Simulation summary

Formula & Space group & Method & Spectral width of the hyperbolic regime [eV] & Mean imaginary part of the interband dielectric function from 800 to 2500 nm \\
\hline
monoclinic YCBr & C2/m, No. 12 & r²SCAN+rVV10 & 2.08 & 1.6 \\